r2SCAN run on orthorhombic NH4FrF2 [Pnma] finished: calculated electronic band gap = 6.00 eV
HSE06 run on orthorhombic Rb2AuBi [Cmcm] finished: calculated electronic band gap = 1.49 eV
HSE06 run on Li2Mg3MnO6 [C2/m] finished: calculated electronic band gap = 3.28 eV
HSE06 run on orthorhombic C10H4F2O2S [Pnma] finished: calculated electronic band gap = 4.33 eV
HSE06 run on orthorhombic KNa2Pu2O7 [Cmcm] finished: calculated electronic band gap = 2.20 eV
HSE06 run on tetragonal CH2N4O [P41212] finished: calculated electronic band gap = 5.94 eV
r2SCAN+rVV10 run on monoclinic BaBi2Sb [C2/m] finished: calculated electronic band gap = 0.00 eV
HSE06 run on monoclinic Na2Fe2NpO6 [Cm] finished: calculated electronic band gap = 2.04 eV
HSE06 run on monoclinic LaAg2O4 [C2/c] finished: calculated electronic band gap = 1.62 eV
r2SCAN run on monoclinic Rb2ThUN4 [P2/m] finished: calculated electronic band gap = 1.35 eV
r2SCAN run on tetragonal Y2Ni4GaSi3 [P-4m2] finished: calculated electronic band gap = 0.00 eV
r2SCAN+rVV10 run on C18H14O2S2 [P-1] finished: calculated electronic band gap = 0.87 eV
HSE06 run on monoclinic InRuO4 [P2/c] finished: calculated electronic band gap = 2.21 eV
HSE06 run on CdTaO3F [P21/m] finished: calculated electronic band gap = 5.47 eV
r2SCAN+U run on NiAlCrO4 [P41] finished: calculated electronic band gap = 2.70 eV
r2SCAN run on triclinic La3RhAg [P-1] finished: calculated electronic band gap = 0.00 eV
HSE06 run on Fe3(BO3)2 [Pnnm] finished: calculated electronic band gap = 3.16 eV
HSE06 run on orthorhombic BaGeN2 [Cmce] finished: calculated electronic band gap = 3.41 eV
HSE06 run on trigonal TlCaBiCl6 [P-31c] finished: calculated electronic band gap = 4.40 eV
r2SCAN run on PdInIrO6 [P-31c] finished: calculated electronic band gap = 0.00 eV
r2SCAN+rVV10 run on monoclinic C12H8CdI2N2 [C2/c] finished: calculated electronic band gap = 2.33 eV
HSE06 run on rhombohedral Ni5O8 [R-3m] finished: calculated electronic band gap = 2.04 eV
HSE06 run on triclinic C9H10N4O3 [P-1] finished: calculated electronic band gap = 4.50 eV
HSE06 run on NaGa2PaCl8 [P2/m] finished: calculated electronic band gap = 1.85 eV